Simulation summary

crystal & space group & theory & calculated least direct gap [eV] \\
\hline
MgCdZnAs2 & P2_1/m & HSE06 & 0.98 \\
MgBeH4 & I4_1/amd & HSE06 & 5.76 \\